Computed values

At the HSE level, Y2Co3NiSi4 [#21] (remark: doubtful: it includes the strain energy of another functional's geometry) shows a ΔHf of -0.71 eV/atom.
According to r2SCAN+rVV10, Hf3ZrSe7Te [P3m1] has a ΔHf of -1.49 eV/atom.
According to r2SCAN+rVV10, Ni3AgCu2Sb2 [R3m] (remark: doubtful: it includes the strain energy of another functional's geometry) has a ΔHf of 0.10 eV/atom.
According to PET-OMat-S (machine-learned potential), TaCo2 [I4/mmm] has a ΔHf of -0.10 eV/atom.
According to PET-MAD-S 1.6 (machine-learned potential), Hg2Zn3Te5 [#160] has a ΔHf of -0.42 eV/atom.
According to GGA-PBEsol, AgInSe2 [#166] has a ΔHf of -0.33 eV/atom. Experiment gives AgInSe2 (I-42d) a formation enthalpy of -241.8 kJ/mol.
At the HSE level, Sc8Co4SnSb3 [Cm] (remark: doubtful: it includes the strain energy of another functional's geometry) shows a ΔHf of -0.52 eV/atom.
According to HSE, Mg3Pd4Pb2 [P-3m1] has a ΔHf of -0.61 eV/atom.
At the LAK level, NbMo2S4Se2 [#156] (remark: doubtful: it includes the strain energy of another functional's geometry) shows a ΔHf of -0.86 eV/atom.
According to PET-MAD-S 1.6 (machine-learned potential), Ag3AuCd2Ge2S4Se4 [C2] has a ΔHf of -0.38 eV/atom.
According to MACE-MPA-0 (machine-learned potential), tetragonal TmAgTe2 has a ΔHf of -0.92 eV/atom.
At the rVV10 level, NbW2S3Te3 [#8] shows a ΔHf of -0.52 eV/atom.
At the SCAN level, W2RuCo [#123] shows a ΔHf of 0.10 eV/atom.
At the MACE-MPA-0 (machine-learned potential) level, InAl3P4 [#115] shows a ΔHf of -0.52 eV/atom.
At the GGA-PBEsol level, Sn3CuAg2 [#167] shows a ΔHf of 0.00 eV/atom.
According to WC, SbInO3 [#62] (remark: doubtful: it includes the strain energy of another functional's geometry) has a ΔHf of -1.40 eV/atom.
According to HSE, La2Cu3AlSn4 [#115] (remark: doubtful: it includes the strain energy of another functional's geometry) has a ΔHf of -0.53 eV/atom.
At the GGA-PBEsol level, LuFeC2 [#129] shows a ΔHf of -0.31 eV/atom.
At the RPA@r2SCAN level, TeAsI [#12] shows a ΔHf of -0.20 eV/atom.
According to PET-OMat-S (machine-learned potential), B2Al5As4P3 [R3m] has a ΔHf of -0.24 eV/atom.
According to r²SCAN, Fe3In [#223] has a ΔHf of 0.20 eV/atom.
According to GGA-PBEsol, In3AlN2Sb2 [Pmm2] has a ΔHf of 0.05 eV/atom.
At the PET-OMat-S (machine-learned potential) level, MgCdBe2Te4 [#156] shows a ΔHf of -0.43 eV/atom.
According to RPA@r2SCAN, TiSe2 [P42/mnm] has a ΔHf of -1.05 eV/atom.